Computed values

formula & symmetry & system & theory & result \\
\hline
AlTi4Si2N8 & P63mc & - & r²SCAN & formation energy from the elements -1.59 eV/atom \\
Sm8Bi3O9 & I-4m2 & - & r²SCAN & polarised reflectance contrast ΔR at 633 nm 41 points; red-green coordinate a* minus yellow-blue coordinate b* 42 \\
LuW$_{2}$C$_{3}$ & P6$_{3}$/mmc, #194 & - & r²SCAN & elastic shear modulus 190 GPa; Young's modulus 470 GPa \\
Mg$_{7}$Si$_{2}$B$_{10}$ & Pmn2$_{1}$, #31 & - & r²SCAN & bulk modulus B$_{0}$ 119 GPa \\
Mg$_{10}$N & R$\bar{3}$m, #166 & - & r²SCAN & r2SCAN square-wire resistivity ρ (w = 8 nm, T = 300 K) 17.3 micro-ohm cm \\
PtHfO$_{4}$ & Imma, #74 & - & r²SCAN & bulk modulus B$_{0}$ 186 GPa \\
tetragonal zircon BiVO4 & I41/amd & - & G0W0 with spin-orbit coupling & calculated bandgap 3.95 eV \\
Cs$_{8}$Ta$_{6}$O$_{19}$ & I4/m, #87 & temperature: 600 & Boltzmann equation in r2SCAN & isotropic average of the lattice thermal conductivity tensor at 600 K (Boltzmann transport, r2SCAN meta-GGA) 0.41 W/(m·K); smallest eigenvalue of the κ$_{L}$ tensor at 600 K (r2SCAN-BTE) 0.39 W/(m·K); anisotropy factor κ$_{lat}$(max)/κ$_{lat}$(min) at T = 600 K from the BTE with the r2SCAN meta-GGA 1.09; mean fractional phonon linewidth at T = 600 K from r²SCAN Boltzmann transport calculations 7.70 %; off-diagonal fraction κ$_{OD}$/κ$_{L}$ at 600 K (BTE, r2SCAN) 62.00 % \\
Ni$_{4}$Be$_{2}$GeSi & P4/mmm, #123 & - & r²SCAN & average volume per atom 10.2 Å3/atom \\
KTaSb2O6 & Pa-3 & gap: own, wavelength: 193, period: 100, width: 30, height: 150 & r2SCAN, with independent particles & index of refraction of the film at 193 nm 1.72; k (film, λ = 193 nm) 1.16 \\
RbNiO$_{2}$ & Cmcm, #63 & - & GGA-PBEsol & density 3.83 g/cm³; ΔE vs. competing phases 4 meV per atom \\
MgZnS$_{2}$ & Pna2$_{1}$, #33 & - & Boltzmann equation in the hybrid HSE06 & coherence fraction κ$_{C}$/κ$_{L}$ at room temperature (HSE06, BTE) 1.34 %; ratio of maximum to minimum directional lattice thermal conductivity at room temperature from the Boltzmann transport equation with HSE06 1.09; phonon thermal conductivity κ$_{ph}$ in the direction where it is lowest, from the Boltzmann equation with HSE06 at room temperature 12.34 W/(m·K); phonon ⟨Γ/ω⟩ at room temperature (HSE06, BTE) 1.01 %; directionally averaged HSE06 κ$_{L}$ at room temperature 12.9 W/(m·K) \\
Ba$_{4}$PbBi$_{3}$O$_{12}$ & R$\bar{3}$, #148 & - & r2SCAN, for the best-conducting or the mean polarisation & energy ħω_pl of the lowest plasma resonance (highest-conductivity or mean polarisation) 1.68 eV \\
VWRu$_{4}$CuGe & P4/mmm, #123 & - & r²SCAN & average volume per atom 13.6 Å3/atom \\
Be$_{3}$GePN$_{5}$ & P1, #1 & temperature: 300 & Boltzmann equation in PET-MAD, on a structure that the potential relaxed and DFT didn't & mean lattice thermal conductivity κ$_{L}$ at room temperature (BTE, machine learning potential) 62.80 W/(m·K); lattice thermal conductivity along the most conductive direction at room temperature from the Boltzmann transport equation with a machine-learned potential 68.88 W/(m·K); κ$_{L}$ along the lowest-κ direction at room temperature (MLIP, BTE) 55.37 W/(m·K); highest-to-lowest directional ratio of lattice thermal conductivity κ$_{l}$ at room temperature obtained by solving the BTE with a machine learning potential (MLP) 1.24; isotopically pure mean κ$_{L}$ at room temperature (MLIP, BTE) 68.93 W/(m·K); average phonon linewidth-to-frequency ratio at room temperature from the Boltzmann transport equation with a machine-learned interatomic potential 0.26 % \\
Ga$_{5}$Sb$_{4}$P & I$\bar{4}$, #82 & - & r²SCAN & calculated bandgap 0.71 eV \\